Formula & Space group & Theory & Remark & Formation energy [eV/atom] & experimental value \\
\hline
SrAgSCl & #129 & PET-OMAD-S (machine-learned potential) & - & -1.42 & - \\
PtGeS & #198 & PET-MAD-S 1.6 (machine-learned potential) & - & -0.69 & - \\
MgTaAu2 & I4/mmm & HSE06 & doubtful: it includes the strain energy of another functional's geometry & -0.12 & - \\
Al2SeSCl2 & P-1 & LDA & - & -1.35 & - \\
Hf$_2$CrN & #164 & PBEsol & - & -0.69 & - \\
BaZnS$_2$O$_8$ & #148 & SCAN+rVV10 & - & -2.14 & - \\
SrLaPt$_2$Zn$_2$ & #164 & r²SCAN & - & -0.87 & - \\
Zr$_2$ZnN & #63 & optB88-vdW & doubtful: it includes the strain energy of another functional's geometry & -1.15 & - \\
LaCuPb & #186 & r²SCAN & - & -0.54 & - \\
ScAgGa & #187 & r²SCAN & - & -0.48 & - \\
MnFe2Pt3 & P2/m & PET-OMat-S (machine-learned potential) & not the ground state & -0.27 & - \\
CsSbI$_6$ & #166 & PET-OMat-S (machine-learned potential) & - & -0.63 & - \\
Nb$_3$VFe$_4$Sb$_4$ & #215 & r²SCAN & - & -0.21 & - \\
Zr$_2$CO & #166 & SevenNet-0 (machine-learned potential) & - & -1.77 & - \\
Sb$_2$B$_3$P$_4$As & #160 & r2SCAN+D3(BJ) & - & 0.09 & - \\
ZnGeAs$_2$ & #160 & PBEsol & - & -0.07 & ZnGeAs2 (I-42d): formation enthalpy = -73.2 kJ/mol, or -0.19 eV/atom \\
ordered ZrS$_{1.5}$Te$_{0.5}$ & #6 & BEEF-vdW & - & -1.43 & - \\
Hf$_3$NbPd$_8$ & #71 & r²SCAN & - & -0.73 & - \\
TaNb$_2$N$_3$ & #38 & HSE06 & - & -1.29 & - \\
HfNb$_2$N & #129 & AM05 & doubtful: it includes the strain energy of another functional's geometry & -0.85 & - \\
ZrPd$_2$Cd & #225 & TM & - & -0.58 & - \\
half-Heusler ZrRhSb & - & PBEsol & - & -1.03 & - \\
BaNiCl6 & R-3m & r2SCAN+rVV10 & - & -1.51 & - \\
Sr$_2$Ca$_2$P$_2$S & #139 & PBEsol & - & -1.22 & - \\
PtAgC$_4$N$_4$ & #63 & PBEsol & doubtful: it includes the strain energy of another functional's geometry & 0.54 & - \\
AsSeCl & #156 & RPA@r2SCAN & - & -0.37 & - \\
GaPd$_2$Cu & #225 & RPA@r2SCAN & - & -0.53 & - \\
WVN & #10 & r2SCAN+SOC & - & -0.54 & - \\
Na$_2$Ag$_2$TiS$_4$ & #21 & PBEsol & - & -0.87 & - \\
CuAgSO$_4$ & #82 & PBEsol & - & -0.89 & - \\
Ba2P2O7 & C2/m & r²SCAN & - & -2.91 & - \\
In$_2$GeSb$_2$Te$_7$ & #164 & r2SCAN+rVV10 & - & -0.21 & - \\